First-principles data

r²SCAN+rVV10 predicts that a free-standing (101) film of 6 cation layers cut from tetragonal (P42/nmc) Hf0.5Zr0.5O2 (indexed on a 3.6 × 3.6 × 5.2 Å cell, Hf and Zr in alternate planes, with 2 H2O taken up on each face, doped with 2 Gd for Hf and 1 O vacancy per 45 Å² cell, dopants in the middle layers) (remark: not checked against measurements) has a dissolution energy of bixbyite Gd₂O₃ with displaced host cations forming monoclinic HfO₂ of -0.311 eV per Gd.